{"formula": "MgPb3", "sg": "Pm-3m", "xc": "MACE-MPA-0 (machine-learned potential)", "aggregate compressional wave velocity V_P [km s⁻¹]": 2.416, "speed of sound (shear waves, polycrystal) [km s⁻¹]": 1.043, "elastic-constant Debye temperature T_D [K]": 113.8}